| Compound | Space group | Theory | Formation energy [eV per atom] |
|---|---|---|---|
| rhombohedral ThZr₇O₈Se₈ | #146 | r2SCANh | -2.72 |
| tetragonal lanthanum magnesium antimonide (La₂MgSb₂) | #139 | r2SCAN | -1.17 |